At the DFT-LDA level, OsPSb in Pmn2$_{1}$ (remark: doubtful: it includes the strain energy of another functional's geometry) shows a formation energy from the elements of -0.26 eV per atom.
At the MS2 level, Ti₃AgN in P6₃/mmc, hexagonal shows a formation energy from the elements of -0.74 eV per atom.